DFT results

## tetragonal MnRhIr2 in P4/mmm, No. 123
DFT-r2SCAN results
CIELAB lightness: 86
color coordinate a*: 2
CIELAB b*: -1
CIELAB chroma C*: 2

## trigonal NbTeSe in P3m1, No. 156
r²SCAN+rVV10 results
CIELAB lightness: 65
color coordinate a*: 5
CIELAB b*: 0.00
CIELAB chroma C*: 5

## trigonal CaY3Mg8 in P3m1, No. 156
DFT-r2SCAN results
CIELAB lightness: 76
color coordinate a*: 7
CIELAB b*: -5
CIELAB chroma C*: 9

## Y4CoRh3 in P4/mmm
DFT-r2SCAN results
CIELAB lightness: 73
color coordinate a*: 5
CIELAB b*: 4
CIELAB chroma C*: 6

## Sr2Pd6GaAs in R-3m
DFT-r2SCAN results
CIELAB lightness: 76
color coordinate a*: -1
CIELAB b*: 0.00
CIELAB chroma C*: 1

## monoclinic Sc4NSe2S in P2/m, No. 10
DFT-r2SCAN results
CIELAB lightness: 61
color coordinate a*: 4
CIELAB b*: 8
CIELAB chroma C*: 8

## Hf4NbPd3 in P4/mmm
DFT-r2SCAN results
CIELAB lightness: 80
color coordinate a*: -1
CIELAB b*: 14
CIELAB chroma C*: 14

## monoclinic Cu2Au3 in C2/m, No. 12
DFT-r2SCAN results
CIELAB lightness: 83
color coordinate a*: 2
CIELAB b*: 9
CIELAB chroma C*: 9

## trigonal YSc2P3 in P-3m1, No. 164
DFT-r2SCAN results
CIELAB lightness: 69
color coordinate a*: 0.00
CIELAB b*: 1
CIELAB chroma C*: 1

## orthorhombic Ti2MoAl3 in Cmmm, No. 65
DFT-r2SCAN results
CIELAB lightness: 78
color coordinate a*: 1
CIELAB b*: 2
CIELAB chroma C*: 2

## monoclinic La6AsSe2S3 in C2/m, No. 12
r²SCAN+rVV10 results
CIELAB lightness: 45
color coordinate a*: 10
CIELAB b*: -14
CIELAB chroma C*: 17

## orthorhombic Ta2NiB2 in Immm, No. 71
DFT-r2SCAN results
CIELAB lightness: 74
color coordinate a*: 3
CIELAB b*: 1
CIELAB chroma C*: 3

## hexagonal SrMg2In3 in P63/mmc, No. 194
DFT-r2SCAN results
CIELAB lightness: 90
color coordinate a*: 1
CIELAB b*: 1
CIELAB chroma C*: 1

## trigonal Hf10Ga6N in P-31m, No. 162
DFT-r2SCAN results
CIELAB lightness: 75
color coordinate a*: -2
CIELAB b*: 5
CIELAB chroma C*: 5

## Rh2CuZn in P4/mmm
DFT-r2SCAN results
CIELAB lightness: 79
color coordinate a*: 1
CIELAB b*: -1
CIELAB chroma C*: 1

## tetragonal CaPdIn5 in P4/mmm, No. 123
DFT-r2SCAN results
CIELAB lightness: 89
color coordinate a*: 0.00
CIELAB b*: 6
CIELAB chroma C*: 6